DFT results

According to r2SCAN, the (101) surface of BaMg in P4/mmm (12.1 Å film) has a near-Fermi-level density of states (DOS, window half-width ≈ 0.2 eV) of 1.018 states/eV per atom.